First-principles data

Calculations on a Ga atom (bonded to 4 O; 3.55 Å from the defect) at interstitial H (charge +1; as a hydroxyl; nearest metals Ga at 2.3 Å, In at 2.6 Å, Ga at 2.7 Å, In at 2.9 Å and In at 2.9 Å) in amorphous indium gallium oxide with an atomic In:Ga ratio of 1:5 with HSE06 on r2SCAN geometries (remark: such values missed their lab check; a learned potential made the glass) yield a quadrupole coupling C_Q of ⁷¹Ga of 33.7 MHz.
Calculations on the reaction O-B(NMe2)2* + H2O → O-B(NMe2)(OH)* + HNMe2 (co-reactant's ligand exchange; following O-H* + B(NMe2)3 → O-B(NMe2)2* + HNMe2; the grafted B is bonded to one O of the surface) on OH-terminated α-cristobalite SiO2(101) with 4.9 OH nm⁻² as single silanols (1.63 nm² cell) with transition-state theory on rev-vdW-DF2//r2SCAN+rVV10 (remark: r2SCAN+rVV10 missed its lab check on barriers; a lower path may exist) yield a log10 of the rate of crossing the barrier in s⁻¹ (from the gas at 1 Torr, per free site, 100 °C) of 0.3, a log10 of the rate of crossing the barrier in s⁻¹ (from the gas at 1 Torr, per free site, 200 °C) of 0.6, a log10 of the rate of crossing the barrier in s⁻¹ (from the gas at 1 Torr, per free site, 300 °C) of 0.8, a log10 of the rate of crossing the barrier in s⁻¹ (from the gas at 1 Torr, per free site, 400 °C) of 0.9, a log10 of the rate constant of crossing the barrier in s⁻¹ (from the adsorbed state, 100 °C) of 2.0 and a log10 of the rate constant of crossing the barrier in s⁻¹ (from the adsorbed state, 200 °C) of 4.2.
With RPBE//rev-vdW-DF2, we obtain for MoCl5* → MoCl4* + Cl* on Mo(321) precovered with 7.2 CO/nm² (1.11 nm² cell) (remark: the layer rearranges into a higher form than its reference, and a lower one may exist; any barrier to entering the layer is left out) an energy of the transition state relative to the gas-phase reactant of -1.74 eV.
With HISS, we obtain for C on N's site in Si2N2O (Cmc21) (net spin 1 μB at charge 0 and 0 μB at charge -1) a mass-weighted displacement ΔQ between the charge states (0/-1) of 1.15 amu^½ Å and a largest displacement of an atom between the charge states (0/-1) of 0.11 Å.
Calculations on migration of the B interstitial in ZrN (zirconium nitride) (#225) (at rest B takes a site of N and pushes that atom out) with RPBE + harmonic transition-state theory on rescaled r2SCAN geometries and vibrations (remark: not checked against measurements; most of the impurity would be trapped at vacancies, so a measured diffusivity would be lower) yield a log10 of the diffusivity in m²/s (100 °C) of -39.4, a log10 of the diffusivity in m²/s (400 °C) of -24.8, a log10 of the diffusivity in m²/s (800 °C) of -18.0, an activation energy of diffusion (Arrhenius slope at 400 °C) of 2.43 eV and a log10 of the diffusion prefactor D0 in m²/s (400 °C) of -6.6.
Calculations on the transition state of the gas-phase protolysis MoCp2Cl2 + N2H4 → Mo(NH2NH)Cp2Cl + HCl (singlet path, step 2 of 2) with ωB97X-D3(BJ) yield a Mo-Cl distance (bond that the reaction breaks) of 4.52 Å, a Mo-Cl Mayer bond order (bond that the reaction breaks) of 0.00, a H-N distance (bond that the reaction breaks) of 2.45 Å, a H-N Mayer bond order (bond that the reaction breaks) of 0.00, a Mo-N distance (bond that the reaction forms) of 2.03 Å and a Mo-N Mayer bond order (bond that the reaction forms) of 0.95.
With PBEsol on HSE06 geometries, we obtain for a Rh_Ga center in InGaZnO4 (IGZO) (#10) (Ga and Zn ordered in rows, charge 0, spin 1, about Cs symmetry, nucleus: O with 2 Zn at 1.96 to 1.97 Å, 1 Rh at 2.02 Å and 1 Ga at 2.08 Å, 2.02 Å from the atom with the most spin) an isotropic ¹⁷O hyperfine coupling a of -25.3 MHz, an axial ¹⁷O hyperfine coupling b (A∥ = a + 2b) of 8.24 MHz, a quadrupole coupling eQVzz/h of ¹⁷O of -2.78 MHz and a net spin on the atom (in its Voronoi cell) of 0.211 electrons.
Calculations on the band of the Si-Cl stretch of Cl bonded to Si (mixed with the Ru-Si stretch of Si bonded to three Cl and Ru; one mode per cell) at the reacting site after the step SiCl4 → SiCl3* + Cl* on Ru(0001) with no preadsorbed species (1.0 nm² cell) with r2SCAN+rVV10 (remark: such values missed their lab check in r2SCAN+rVV10; the product may have lower forms) yield a harmonic wavenumber of 553 cm-1.
With DD-r2SCAN, we obtain for a Re_Al center in AlN (aluminum nitride) (net spin 4 μB at charge 0 and 5 μB at charge -1, in a metastable form at charge 0) a transition level above valence band (0/-1) of 4.43 eV and a transition level below conduction band (0/-1) of 2.22 eV.
With transition-state theory on rev-vdW-DF2//r2SCAN+rVV10, we obtain for the etch step (*Si)(*SiH)2Si(OCH3) + HF(g) → (*Si)(*SiH)SiF(OCH3) + *SiH2 (HF breaking the Si-Si chain bond) on Si(110), with one H on each top Si atom (1.25 nm² cell) (remark: r2SCAN+rVV10 missed its lab check on barriers) a log10 of the rate of crossing the barrier in s⁻¹ (from the gas at 1 Torr, per free site, 25 °C) of -19.1, a log10 of the rate of crossing the barrier in s⁻¹ (from the gas at 1 Torr, per free site, 250 °C) of -9.8, a log10 of the rate of crossing the barrier in s⁻¹ (from the gas at 1 Torr, per free site, 600 °C) of -4.6, a log10 of the rate constant of crossing the barrier in s⁻¹ (from the adsorbed state, 25 °C) of -14.0, a log10 of the rate constant of crossing the barrier in s⁻¹ (from the adsorbed state, 250 °C) of -2.6 and a log10 of the rate constant of crossing the barrier in s⁻¹ (from the adsorbed state, 600 °C) of 3.5.
With rev-vdW-DF2, we obtain for dissociation of adsorbed Si2Cl6 into SiCl2SiCl3* and Cl* on the Ni/Si-terminated (111) surface of NiSi at an EtCp precoverage of 1.9 nm⁻² (1.54 nm² cell) (remark: this method missed its lab check on clean surfaces' barriers; the barrier may be too low, as DFT didn't follow the whole path) an activation barrier from the adsorbed reactant of 0.58 eV and an energy of the transition state relative to the gas-phase reactant of -0.02 eV.
Calculations on a Ni_Zr center in m-zirconia (charge +1, spin 1/2, about C1 symmetry, nucleus: Ni with 6 O at 1.84 to 2.05 Å, part of the defect, 1.93 Å from the atom with the most spin) with r2SCAN on HSE06 geometries (remark: not checked against measurements; a lower, rearranged state exists) yield a quadrupole coupling eQVzz/h of ⁶¹Ni of -10.9 MHz.
With PBEsol ΔSCF on r2SCAN+rVV10 geometries, we obtain for a surface In atom (bonded to 5 O, and to F of the adsorbate; 1.2 Å below the adsorbate-free surface's top heavy atom; one of 2 alike) beside reacted WF6 (split into F5W (on In and O) and F (on In)) on bare bixbyite In2O3(111) (coverage 0.56 per nm²) (remark: its lab check passed, but had no case like this; its calibration, in a metal, may not carry over; other products may be lower) a core-level In 3d5/2 binding energy (from the vacuum level of the adsorbate-free surface, calibrated to one measured line) of 449.51 eV.
Calculations on the elementary step *CH3CCH → *CH2CCH + *H on tetragonal-phase MoSi2(110) with mixed Mo/Si termination with rev-vdW-DF2 (remark: not checked against measurements) yield a reaction energy (each species adsorbed separately) of 0.54 eV.
With RPBE ΔSCF on r2SCAN+rVV10 geometries, we obtain for an F atom (bonded to C, and to Ti of the surface; F-C 1.57 Å, F-surface Ti 2.10 Å; one of 2 alike) of intact adsorbed hexafluorobutadiene on pristine (001) facet of C54-type TiSi2 (coverage 0.64 per nm²) (remark: not checked against measurements; the thin slab distorts; the surface is metastable, as it has a lower form; at best metastable, as a reacted form is lower) a core-level F 1s binding-energy shift (relative to F bonded to C in gaseous C4F6, a mean over 2 such atoms, after adding the adsorbate-free surface's work function) of -4.92 eV.
With harmonic transition-state theory on rev-vdW-DF2, we obtain for the reaction Rh(MeCp)(chd)* + H* → Rh(chd)* + MeCpH* on Rh(211) (MeCpH: 1-methylcyclopentadiene, chd: 1,3-cyclohexadiene) (remark: this method missed its lab check on barriers; an adsorbate's ring lies on the surface, and has nearly left its metal; the saddle is only one stage's, and another may be higher; a lower path, on which other bonds change too, may exist; DFT didn't follow the whole path) a log10 of the forward rate constant in s⁻¹ (200 °C, per site at unit coverages) of 1.8, a log10 of the forward rate constant in s⁻¹ (300 °C, per site at unit coverages) of 3.7 and a log10 of the forward rate constant in s⁻¹ (400 °C, per site at unit coverages) of 5.1.
Calculations on interstitial Ru in amorphous ZrSiO4 (charge +1, mean over cells) with PBEsol on r2SCAN geometries (remark: not checked against measurements; a learned potential made the glass; an electronic state is unsure) yield a barrier to migrate 10 Å from its lowest site of 1.96 eV.
With r2SCAN, we obtain for a Ga atom (neighbours O at 1.87, 1.90, 1.98, 2.00 and 2.09 Å; nearest metal In at 3.08 Å; 2.7 Å from the defect) at interstitial H (charge +1; as a hydroxyl; nearest metals Ga at 2.3 Å, In at 2.4 Å, In at 2.6 Å, Ga at 2.7 Å and In at 2.9 Å) in amorphous indium gallium oxide with an atomic In:Ga ratio of 1:2 (remark: such values missed their lab check; a learned potential made the glass) a quadrupole coupling C_Q of ⁷¹Ga of 12.3 MHz and a field-gradient asymmetry η of 0.50.
Calculations on a S_Si center in 4H-silicon carbide (4H polytype, charge -2, C1 symmetry) with RPBE at r2SCAN's lattice yield a mean distance from S to 2 C neighbours (for the defect's S) of 1.896 Å.
Calculations on a Sb_Ru center in RuAl (ruthenium aluminide) (#221) with optB86b-vdW on r2SCAN geometries (remark: not checked against measurements; may not be converged with the cell's size) yield a solution energy (against bulk Sb and bulk Ru) of 1.60 eV.
Calculations on an ordered alloy with S substituting for 1 of 16 Ge atoms in Ge (germanium) (#227) (neutral Ge15S cell of symmetry F-43m, in shear on (111) along [11-2], other stresses relaxed) with r2SCAN yield a distance between the Ge-S neighbours that the load stretches most (at 17.5% shear strain) of 2.669 Å, a distance between the Ge-S neighbours that the load stretches most (at 21% shear strain) of 2.688 Å, a distance between the Ge-S neighbours that the load stretches most (at 24.5% shear strain) of 2.713 Å, a distance between the Ge-S neighbours that the load stretches most (at 26.2% shear strain) of 2.767 Å, a distance between the Ge-S neighbours that the load stretches most (at 28% shear strain) of 2.840 Å and a distance between the Ge-S neighbours that the load stretches most (at 29.8% shear strain) of 2.922 Å.
With PW6B95-D3(BJ)//ωB97X-D3(BJ), we obtain for the encounter complex for gas-phase conversion of GaH(C2H5)2 and AlH3 into GaH2(C2H5) and AlH2(C2H5) by ligand exchange (singlet) (remark: not checked against measurements) an enthalpy at 298 K relative to the separated reactants of -134.7 kJ/mol.
Calculations on Cr on Ti's site in anatase TiO2 (I41/amd) (net spin 2 μB at charge +2 and 1 μB at charge +1) with HISS (remark: the same atoms are lower as another defect; the spin is unsure; such values missed their lab check) yield a relaxation energy (charge +2, from the geometry of charge +1) of 1.47 eV, a Huang Rhys factor (charge +2, from the geometry of charge +1) of 32, an effective phonon energy (charge +2, along the +2/+1 configuration coordinate) of 42 meV, a relaxation energy (charge +1, from the geometry of charge +2) of 1.56 eV, a Huang Rhys factor (charge +1, from the geometry of charge +2) of 30 and an effective phonon energy (charge +1, along the +2/+1 configuration coordinate) of 48 meV.
With r2SCAN+rVV10, we obtain for a surface Zn atom (bonded to 4 O; 1.3 Å below the adsorbate-free surface's top heavy atom; one of 2 alike) beside the adsorbed product of the step O-ZnMe* + H2O → O-Zn(OH)* + CH4 (earlier: ZnMe2 binds at O-H and loses Me as CH4) on hydroxylated wurtzite ZnO(0001), with 5.6 bridging OH per nm² (coverage 0.92 per nm²) (remark: the slab has an unscreened polarization field; the product may have lower forms) a shortest bond length Zn-O of 1.98 Å and a longest bond length Zn-O of 2.03 Å.